Q: What does HSE06 give for a complex of tin on the indium site and nitrogen on the oxygen site (Sn$_\text{In}$–N$_\text{O}$) in InGaZnO$_4$ (space group P2/m, monoclinic) (ordered cation sublattice, most stable configuration taken separately for each charge state) (remark: the pair may not be bound; the supercell may bias an open shell's anisotropy; not checked against measurements)?
A: The lowest principal value of the elastic dipole tensor for q = +1, E$_F$ = E$_{VBM}$ (positive = expansive) is -2.1 eV, the middle principal elastic dipole moment at charge +1, Fermi level at VBM (sign convention: positive expands the crystal) is 0.6 eV and the largest elastic dipole eigenvalue at charge +1, Fermi energy at the valence-band maximum (positive if the lattice expands) is 7.3 eV.

Task: estimate the PBEsol + Boltzmann transport with a constant mean free path result for NaAlSi (space group P4/nmm) (r2SCAN structure) (remark: the same calculation in r2SCAN missed its lab check; so anisotropic that a polycrystal's value can lie far from the mean).
Answer: apparent Hall density at T = 295 K based on the magnitude of the average R$_H$ 0.0977 ×10²² cm⁻³ and ratio of Hall mobility to mean free path (in nm) at 295 K 11.1 cm²/Vs

Task: estimate the r2SCAN result for an O atom (bonded to 1 In and 2 Ga at 1.83 to 2.22 Å) in non-crystalline In-Ga oxide of metal composition In:Ga = 3:1 (pristine structure from quench run 1) (remark: such values missed their lab check; a learned potential made the glass).
Answer: ¹⁷O QCC (C_Q) 6.25 MHz and asymmetry parameter η of the electric field gradient tensor 0.30

Q: What does ωB97M(2) with measured sublimation enthalpies and rev-vdW-DF2's formation energy of the solid give for the reaction 3 Ir(CH2CHCH2)3(g) + 10 SiH3Cl(g) → Ir3Si5(s) + 9 CH3CHCH2(g) + 5 SiCl2(g) + 21/2 H2(g) (remark: the same calculation in ωB97M-V missed its lab check)?
A: The reaction enthalpy ΔH at T = 298 K is -2.19 eV.

Q: What does r2SCAN give for an In atom (with a share of the trapped electrons; neighbours O at 2.05, 2.19 and 2.21 Å; nearest metal Zn at 2.64 Å; 4.04 Å from the defect) at interstitial H (charge -1; as a hydroxyl; nearest metals Zn at 2.4 Å, Zn at 2.6 Å, Zn at 2.7 Å, Zn at 2.7 Å and Zn at 2.9 Å) in non-crystalline In-Zn oxide of metal composition In:Zn = 1:1 (remark: not checked against measurements; a learned potential made the glass; it may ionize in a larger cell; metals trap two of the electrons, and in HSE06 such forms are almost never as stable as charge +1; includes a lasting rearrangement of the glass; without the cell's charged background, about 0.2 eV higher per unit of positive charge; with the core hole its sign may differ)?
A: The initial-state indium 1s core-electron binding energy minus its mean value in the film without defects is 0.01 eV and the In 1s binding energy shift in the initial-state approximation, relative to the same atom without the defect is 0.15 eV.

Q: What does PBEsol ΔSCF on r²SCAN+rVV10 geometries give for a Zr atom (bonded to 4 O) of gaseous tetramethoxozirconium (Zr(OMe)4) (isolated-molecule calculation) (remark: its lab check passed, but lacked some of these elements; its calibration, in a metal, may not carry over; less sure for a transition metal in a compound)?
A: The Zr 3d5/2 core ionization energy (vacuum-level reference, calibrated using one measured peak) is 186.58 eV.

Task: estimate the RPBE-D3//r²SCAN+rVV10 result for atomic O adsorbed on hydroxylated α-Al2O3(0001), with 15.3 bridging OH per nm² (coverage of 0.73 nm⁻²) (remark: not checked against measurements).
Answer: binding energy to the surface (negative if bound) -1.23 eV and E$_{ads}$ (vs. ½ O$_2$) 1.67 eV

Q: What does HSE06 ΔSCF give for an O atom (bonded to 2 Si at 1.61 to 1.72 Å with an angle of 146°; 3.3 Å from the defect's centre; 0.8 Å into the Si from the interface) at interstitial H (charge -1; 3.1 Å into the Si from the interface) in a stack of SiO2 on Si(001) (model 2) (remark: atoms' shifts narrowly missed their lab check; one small model of the interface; includes this model's interface dipole)?
A: The O 1s binding energy shift relative to the average inside the defect-free amorphous SiO$_2$ is -2.43 eV.

Q: What does RPBE-D3//r²SCAN+rVV10 give for MeOH adsorbed on α-cristobalite SiO2(101) with 2.4 OSiMe3 and 2.4 OH per nm² (molecular adsorption, coverage 0.61 nm⁻²) (remark: not checked against measurements; one of several forms of this termination)?
A: The binding energy to the surface (negative if bound) is -0.64 eV.

Q: What does r²SCAN ΔSCF on r²SCAN+rVV10 geometries give for a Cl atom (in Cl3Ta; bonded to Ta, and to 2 Mo of the surface) of reacted TaCl5 (split into Cl3Ta (on Mo) and 2 × Cl (on Mo)) on pristine molybdenum (110) substrate (surface coverage 0.89 nm⁻²) (remark: not checked against measurements; other products may be lower)?
A: The Cl 2p3/2 BE shift (adsorbate-free surface's work function added, ref. average of the inequivalent Ta-bonded Cl atoms in TaCl$_5$ gas) is -1.83 eV, the initial-state part of the Cl 2p3/2 shift (relative to Cl bonded to Ta in gaseous TaCl5, the mean over its unlike such atoms, after adding the adsorbate-free surface's work function) is 0.77 eV and the final-state (screening) part of the Cl 2p3/2 shift (relative to Cl bonded to Ta in gaseous TaCl5, the mean over its unlike such atoms, after adding the adsorbate-free surface's work function) is -2.60 eV.

Q: What does ωB97M-V without VV10//ωB97X-D3(BJ) give for gaseous Mo(MeCp) (name: (methylcyclopentadienyl)molybdenum)?
A: The molecular dipole moment is 1.14 D.

Task: estimate the ωB97M-V//PBE0-D3(BJ) result for the gas-phase reaction Al(N(CH3)2)2(MeCp) → AlH(N(CH3)2)2 + cyclo[C(CH2)CHCHCHCH] (remark: not checked against measurements).
Answer: ΔH_298K of reaction 177.3 kJ mol⁻¹

Task: estimate the ωB97M-V//ωB97X-D3(BJ) result for F atom loss from gaseous ZrH$_2$F$_2$ to form ZrH$_2$F (remark: not checked against measurements).
Answer: 0 K bond dissociation energy 6.90 eV

Q: What does LDA on rescaled PBEsol geometries give for the (501) facet of RuAl (space group Pm-3m, cubic) (unreconstructed, vicinal to Al-ended (100), second lowest-energy edge termination in PBEsol at midway chemical potentials, whose least coordinated atom is Al with 8 neighbours, with 0.5 fewer Al atoms per period than the crystal and its terraces would have) (remark: not checked against measurements)?
A: The surface energy per unit area (chemical potentials midway between the pure elements' limits) is 1.79 J m-2.

Q: What does r²SCAN+rVV10 give for the reaction Cl* + H* → HCl(g) (recombinative desorption) at the two atoms of one dimer (Ge-Cl and Si-H) on clean Ge(001)-(2×1) apart from the reaction site (surface supercell of 2.56 nm²) (remark: the saddle may be that of another motion)?
A: The ΔZPE‡ is -0.04 eV.

Task: estimate the PBE0-D3(BJ)//ωB97X-D3(BJ) result for the gas-phase dissociative ionization e⁻ + AsO2Cl → AsOCl + O⁺ + 2 e⁻ (remark: not checked against measurements).
Answer: thermochemical onset at 0 K 16.57 eV

Task: estimate the DD-r²SCAN result for F on O's site in monoclinic HfO2 (space group P21/c) (in its lowest form at each charge) (remark: not checked against measurements).
Answer: transition level ε(0/+) measured from the VBM 6.08 eV, linear pressure coefficient of ε(+1/0) − E$_{VBM}$ 22 meV/GPa and d[E$_C$ − ε(+1/0)]/dP -14 meV/GPa

Task: estimate the optB88-vdW//r²SCAN+rVV10 result for tricarbonyl(trimethylenemethane)ruthenium adsorbed on a full inhibitor layer of aniline (bound by aniline + OH* → C6H6N* + H2O; 3.8 per nm²) on disordered RuO$_2$ layer on Ru(0001), with 3.8 OH per nm² (a model of ruthenium's native oxide) (supercell area of 1.57 nm²) (remark: not checked against measurements; its electronic state is in doubt; one patch of a glass that a learned potential made).
Answer: adsorption energy for molecular (undissociated) adsorption, negative if favorable -0.65 eV

Task: estimate the rev-vdW-DF2 result for SiClCH₃(ads) → SiCH₃(ads) + Cl(ads) on Ni-terminated δ-Ni₂Si(100) (axes b < a < c) (remark: this method missed its lab check).
Answer: reaction barrier measured from the adsorbed reactant 0.06 eV

Q: What does r²SCAN-D4//ωB97X-D3(BJ) give for gaseous MoF2(OH)⁻ (triplet, anion of: difluoro(hydroxo)molybdenum) (remark: a ground state's spin is unsure)?
A: The electronic energy difference E(quintet) − E(triplet) is -0.03 eV.

Q: What does rev-vdW-DF2 give for decomposition of surface-bound W(CH$_3$NCH$_2$) to W* and CH$_3$NCH$_2$* on Si-terminated tetragonal WSi$_2$ (112) (remark: this method puts whole depositions too far uphill; the surface itself rearranges)?
A: The energy of reaction with all species adsorbed separately is 1.02 eV.

Q: What does r²SCAN ΔSCF on r²SCAN+rVV10 geometries give for a C atom (bonded to 3 H and C) of intact adsorbed acetic acid on bare W(110) (coverage 0.88 per nm²) (remark: not checked against measurements; at best metastable, as a reacted form is lower)?
A: The C 1s core-electron binding energy shift (ΔCEBE) from C attached to 3 H and another C in an isolated AcOH molecule, with the adsorbate-free slab's work function added is -1.84 eV, the initial-state C 1s CLS vs C bonded to 3 H and C in AcOH(g), with the adsorbate-free surface work function Φ added is 0.45 eV and the C 1s final-state shift vs. C bonded to 3 H and one C in gas-phase AcOH after addition of the adsorbate-free substrate's work function is -2.29 eV.

Q: What does DD-PBE0 on HSE06 geometries give for a complex of an oxygen vacancy and carbon on the oxygen site (V$_\text{O}$–C$_\text{O}$) in m-ZrO$_2$ (charge -1, spin 1/2, on the O site with 4 Zr at a mean 2.21 Å and the O site with 3 Zr at a mean 2.09 Å, about C1 symmetry, nucleus: Zr with 6 O at 2.10 to 2.30 Å and 1 C at 2.19 Å, 6.19 Å from the atom with the most spin) (remark: not checked against measurements)?
A: The C$_Q$(⁹¹Zr) is -30.3 MHz.

Q: What does rev-vdW-DF2 with HSE06 band edges give for manganese on the silicon site (Mn$_\text{Si}$) in Si$_2$ON$_2$ (space group Cmc2$_1$, orthorhombic) (atoms exchanged with reservoirs of the pure elements) (remark: not checked against measurements)?
A: The formation energy with the Fermi level at midgap is 3.71 eV and the most stable charge state with the Fermi level at midgap is -1 e.

Q: What does PBEsol on rescaled r²SCAN geometries give for a freestanding (10-10) thin film (t = 0.71 nm) of Os (space group P6$_3$/mmc, hexagonal) (6 atomic layers, both surfaces Os-terminated and cleaved 0.79 Å above the next layer, T = 300 K, transport along [0001]) (remark: not checked against measurements; functionals differ widely on its moments)?
A: The ballistic electrical conductance per unit transverse length is 13.4 G₀/nm, the area-specific ballistic conductance G$_{bal}$/A is 1.47 ×10¹⁵ S/m², the per-area ballistic conductance ratio (G/A)/(G/A)_bulk is 1.01 and the ratio of electrical conductivity to that of the bulk for a common constant relaxation time is 0.492.

Q: What does r²SCAN+rVV10//PBE0-D3(BJ) give for the gas-phase reaction WH2Cp2 → WCp2 + H2 (remark: not checked against measurements)?
A: The ΔH_298K of reaction is 176.0 kJ mol⁻¹.

Q: What does PBEsol (partly with r²SCAN force constants) + T-matrix and Boltzmann transport give for In on C's site in 4H-SiC (space group P63mc) (4H polytype, hexagonal (h) C site, charge -1, no free-carrier scattering, averaged over directions) (remark: the same calculation in r2SCAN missed its lab check on dopants that give free carriers; the defect's scattering is probably a little low; from a small supercell, whose images affect the defect strongly)?
A: The defect concentration n$_d$ that lowers κ$_L$ by 10% at 300 K is 1.4e+18 cm^-3 and the defect concentration n$_d$ that lowers κ$_L$ by 50% at 300 K is 3.1e+19 cm^-3.

Q: What does rev-vdW-DF2 give for N$_2$ adsorbed on the Rh(111) surface precovered with 4.0 × 10^14 NH/cm² (A = 1.01 nm²) (remark: this method missed its lab check on clean surfaces)?
A: The ΔE$_{ads}$ (negative for stable adsorption) is -0.56 eV and the E$_{ads}$ − E$_{ads}$(clean surface), positive if weaker is 0.07 eV.

Task: estimate the HSE06 on r²SCAN geometries result for a Ga atom (neighbours O at 1.82, 1.85, 1.88 and 1.88 Å; nearest metal Ga at 2.90 Å; 3.18 Å from the defect) at an O vacancy holding one H (charge 0; as H on metal; the missing O was bonded to 3 Ga; nearest metals Ga at 1.8 Å, Ga at 1.8 Å, Ga at 2.5 Å, Ga at 3.1 Å and Ga at 3.4 Å) in amorphous Ga$_2$O$_3$ (remark: a learned potential made the glass; this form is never the stable one in HSE06).
Answer: s-orbital spin population in the atom's PAW sphere 0.004 electrons, p-orbital spin population in the atom's PAW sphere 0.005 electrons and spin-up minus spin-down d occupation in the atom's PAW sphere 0.001 electrons

Task: estimate the LAK with a full core hole on r²SCAN geometries result for an O atom (neighbours Ga at 1.81 Å (which has 4 O), Zn at 1.88 Å (4 O), Zn at 1.91 Å (4 O); 2.96 Å from the defect) at an O vacancy (charge +2; the missing O was bonded to 1 Ga and 3 Zn; nearest metals Zn at 2.0 Å, Zn at 2.5 Å, Zn at 2.7 Å, Ga at 2.8 Å and Ga at 3.1 Å) in amorphous In-Ga-Zn oxide (In:Ga:Zn = 1:3:6) (remark: such values missed their lab check; a learned potential made the glass; includes a lasting rearrangement of the glass).
Answer: shift in the O K-edge absorption threshold with respect to the same atom without the defect -0.55 eV and O K-edge XANES centroid shift (same atom, with defect minus without) 0.31 eV

Task: estimate the r²SCAN+rVV10 result for the reaction Ru(EtCp)2 → C14H17Ru* + H* (by C-H scission; Ru(EtCp)2 = bis(ethylcyclopentadienyl)ruthenium) at a full inhibitor layer of 3-hexyne (bound by hexyne → C6H9* + ½ H2; 3.4 per nm²) on clean (0001) surface of cobalt (supercell area of 1.47 nm²) (remark: not checked against measurements).
Answer: reaction energy from the separated reactants to the adsorbed products 1.21 eV

Task: estimate the r2SCAN result for hydrogen at an interstitial site (H$_\text{i}$) in 2H-WS$_2$ (space group P6$_3$/mmc, hexagonal) (2H polytype, at the measured lattice, charge -1, Cs symmetry, atom: the defect's H, with 1 S as neighbours).
Answer: on-site force constant along the stiffest axis (all other atoms fixed) 8.42 eV/Å², intermediate principal value of the onsite force-constant tensor Φ$_{ii}$ (all other atoms clamped) 2.36 eV/Å², on-site force constant along the softest direction (all other atoms fixed) 1.80 eV/Å² and harmonic zero-point energy difference (H minus D) 54 meV